Task: estimate the r2SCAN result for Mn3AuN (space group Pm-3m).
Answer: Mn atomic magnetic moment μ(Mn) 3.29 μ_B, Au atomic magnetic moment μ(Au) 0.09 μ_B and N atomic magnetic moment μ(N) -0.07 μ_B